We ran DFT-PBEsol on Fe2Pt2Ga (space group C2/m) and found that its DOS within ~0.4 eV of E_F is 0.761 states/eV per atom, its degree of spin polarisation around E_F is -43.94 %, its largest normal-mode wavenumber at the simulation cell's Brillouin-zone center is 239.2 cm^-1 and its maximum site-projected spin moment is 2.684 Bohr magnetons.

When alpha-elemental tin (space group Fd-3m) is calculated with DFT-r2SCAN, the DOS within ~0.4 eV of E_F is 0.062 states/eV per atom, the modulus of rigidity (Hill average) is 25.19 GPa, the E_VRH is 63.27 GPa, the c11 is 66.82 GPa, the c12 is 31.35 GPa and the c44 is 31.87 GPa. As measured, it has a C11 of 69 GPa (gray tin, 300 K), a C12 of 29 GPa (diamond) and a C44 of 36.2 GPa (semiconducting form). As measured, Sn (I41/amd) has a Young's modulus of 55 GPa (298 K). As measured, Sn (tetragonal, I41/amd) has a shear modulus of 20.38 GPa (polycrystal).

When Ti2CoN (space group Cmcm) is calculated with HISS, the DOS within ~0.4 eV of E_F is 0.465 states/eV per atom.

We ran DFT-PBEsol on Al3N2P (space group P3m1) (+4.5% shear strain between [0001] and [11-20]) and found that its DOS within ~0.4 eV of E_F is 0.070 states/eV per atom, its strain energy is 4.781 meV/atom and its τ_shear is 2.562 GPa.